DFT results

formula; case; theory; remark; ¹⁷O QCC (C_Q) [MHz]
amorphous InGaZnO4 cooled from the melt at 270 K/ps; "O atom (bonded to 1 In and 3 Zn; 3.21 Å from the defect) at an O vacancy holding one H (charge -1; as H on metal; the missing O was bonded to 2 In and 1 Ga; nearest metals Zn at 1.7 Å, In at 2.0 Å, In at 2.5 Å, Zn at 3.0 Å and Ga at 3.5 Å)"; HSE06 on r2SCAN geometries; "such values missed their lab check; a learned potential made the glass; it may ionize in a larger cell; metals trap two of the electrons, and in HSE06 such forms are almost never as stable as charge +1; the sign means little, as η is near 1"; 2.28
amorphous indium-gallium oxide (3:1 In:Ga); "O atom (bonded to 2 In and 1 Ga; 3.49 Å from the defect) at an O vacancy holding one H (charge +1; as H on metal; the missing O was bonded to 4 In; nearest metals In at 2.1 Å, In at 2.2 Å, In at 2.3 Å, In at 3.0 Å and Ga at 3.3 Å)"; LAK on r2SCAN geometries; "such values missed their lab check; a learned potential made the glass"; -3.73
amorphous In-Ga-Zn oxide (In:Ga:Zn = 5:1:6); "O atom (bonded to 1 In, 1 Ga and 2 Zn; 3.57 Å from the defect) at an O vacancy (charge 0; the missing O was bonded to 2 In and 2 Zn; nearest metals Zn at 1.7 Å, In at 1.8 Å, In at 2.0 Å, Zn at 2.4 Å and Zn at 3.1 Å)"; HSE06 on r2SCAN geometries; "such values missed their lab check; a learned potential made the glass"; -2.23
a-In–Ga–Zn–O with cation ratio In:Ga:Zn = 1:3:2; "O atom (bonded to 2 In and 1 Ga; 3.40 Å from the defect) at interstitial H (charge -1; as a hydroxyl; nearest metals Zn at 2.6 Å, Ga at 2.6 Å, Ga at 2.7 Å, In at 3.3 Å and In at 3.3 Å)"; HSE06 on r2SCAN geometries; "such values missed their lab check; a learned potential made the glass; metals trap two of the electrons, and in HSE06 such forms are almost never as stable as charge +1"; 3.92
non-crystalline Ga2O3; "O atom (bonded to 3 Ga; 3.15 Å from the defect) at an O vacancy (charge 0; the missing O was bonded to 3 Ga; nearest metals Ga at 1.1 Å, Ga at 1.7 Å, Ga at 2.6 Å, Ga at 3.1 Å and Ga at 3.5 Å)"; HSE06 on r2SCAN geometries; "such values missed their lab check; a learned potential made the glass"; 6.32
a-In–Ga–Zn–O with cation ratio In:Ga:Zn = 3:1:2; "O atom (bonded to 2 Ga and 2 Zn; 3.48 Å from the defect) at interstitial H (charge -1; as a hydroxyl; nearest metals Zn at 2.5 Å, Ga at 2.9 Å, In at 2.9 Å, Ga at 2.9 Å and In at 3.0 Å)"; HSE06 on r2SCAN geometries; "such values missed their lab check; a learned potential made the glass; it may ionize in a larger cell; metals trap two of the electrons, and in HSE06 such forms are almost never as stable as charge +1; the sign means little, as η is near 1"; -2.82
amorphous indium-zinc oxide (1:1 In:Zn); "O atom (bonded to 2 In and 2 Zn; 2.81 Å from the defect) at interstitial H (charge +1; as a hydroxyl; nearest metals In at 2.5 Å, In at 2.6 Å, In at 2.9 Å, In at 3.2 Å and Zn at 3.2 Å)"; LAK on r2SCAN geometries; "such values missed their lab check; a learned potential made the glass; includes a lasting rearrangement of the glass"; -1.94